Sn2Mn3Cu3Li4O16 (Cm), neutral O-site vacancy, O-rich limit by r2SCAN+U => energy of formation 1.02 eV